| formula | symmetry | case | functional | remark | result |
|---|---|---|---|---|---|
| (010) AgCdInSe3 surface | #8 | 10.7 Å thick | r2SCAN | - | electron affinity 4.44 eV |
| ordered Sr0.5Ca1.5Si0.25Ge0.75 | #6 | - | r2SCAN | - | volume 29.2 Å³/atom |
| Li2N12NaNb3Sc6 | #42 | - | r²SCAN+D3(BJ) | - | calculated band gap 1.06 eV |
| HfP2Sc2 | #127 | point defect Te_P, 1 out of 16 | AM05 | doubtful: it includes the strain energy of another functional's geometry | substitution energy 1.62 eV |
| MgLa2Ir4Si3 | C222 | Ru substituting for Ir (site 2 of 3), 1 in 12 | PBEsol | - | density of states within about 0.4 eV of the Fermi level 0.530 states/eV per atom |
| Br2CdI2Pb | #12 | 2D form, 1 layer thick | N12 | - | ionization energy 6.22 eV |
| CuGa4Rh3Sr2 | #115 | point defect H_i[0], supercell size: 30 atoms, reference: pure elements | SevenNet-0 (machine-learned potential) | - | defect formation energy -0.23 eV |
| NiPt4V3 | #47 | point defect Va_Pt[0] (next to 4 Pt and 8 V), supercell size: 32 atoms, reference: pure elements | HSE06 | doubtful: it includes the strain energy of another functional's geometry | defect formation energy 3.31 eV |
| Ba3MoO6 | R-3 | F substituting for O (site 1 of 2), 1 in 24 | r²SCAN+D3(BJ)-ATM | - | substitution energy -0.89 eV |
| AsGa5InSb5 | #156 | point defect Sb_Ga[0] (site 5 of 5), supercell size: 36 atoms, reference: pure elements | HSE06 | doubtful: it includes the strain energy of another functional's geometry | defect formation energy 2.12 eV |
| HfPt2Se8Sn | #10 | point defect Rh_Pt (site 2 of 2), 1 out of 4 | rVV10 | - | substitution energy -0.06 eV |
| MgZrGa2 | P4/mmm | neutral Ga vacancy, 32-atom cell, from the pure elements | MACE-MPA-0 (machine-learned potential) | - | defect formation energy 1.65 eV |
| SrSiAs2 | I-42d | (110) surface, 12.6 Å film | PBEsol | - | surface energy 0.58 J/m2 |
| AsB2P | #115 | - | LAK | - | volume 12.9 Å³/atom |
| ordered Cs1.5Rb0.5PdH2 | #38 | - | N12 | - | volume 26.4 Å³/atom |
| A15 AuTa3 | - | point defect Sc_Ta, 1 out of 24 | MACE-MPA-0 (machine-learned potential) | - | substitution energy -0.18 eV |